Computed values

Within transition-state theory on optB88-vdW//r²SCAN+rVV10, bis(ethylcyclopentadienyl)manganese adsorbed on bare TiN(100) (1.16 nm² cell, gas at 10 Pa) (remark: not checked against measurements; crowded by its periodic images; the adsorbed molecule has a nearly broken bond; the gas's spin state is unsure) is found to have a log₁₀ of the equilibrium fractional surface coverage of the undissociated molecule at 250 °C, reactions excluded of 0.0.
Within transition-state theory on r²SCAN+rVV10, H2 adsorbed on a full inhibitor layer of butanoic acid (bound by nPrCOOH + OH* → C4H7O2* + H2O; 3.4 per nm²) on amorphous SiO2 with 4.1 OH per nm² (1.45 nm² cell, gas at 10 Pa) (remark: this method missed its lab check on layers' densities and losses; one patch of a glass that a learned potential made; the slab has a lower form) is found to have a log₁₀ of the equilibrium fractional surface coverage of the undissociated molecule at 250 °C, reactions excluded of -7.5.
Within transition-state theory on rev-vdW-DF2//r²SCAN+rVV10, HfCl4 adsorbed on a full inhibitor layer of HCOOH (bound by HCOOH + OH* → CHO2* + H2O; 6.7 per nm²) on amorphous HfO2 with 6.7 OH/nm² (surface cell area 1.19 nm², p = 10 Pa) (remark: not checked against measurements; one patch of a glass that a learned potential made; with estimated vibrations) is found to have a log₁₀ of the equilibrium fractional surface coverage of the undissociated molecule at 250 °C, reactions excluded of -5.6.
WF6 adsorbed on clean W(110) (surface cell area 1.13 nm², p = 10 Pa) was studied in transition-state theory on optB88-vdW//r²SCAN+rVV10 (remark: not checked against measurements; a lower, reacted state exists), where its log₁₀ of the equilibrium fractional surface coverage of the undissociated molecule at 250 °C, reactions excluded equals 0.0.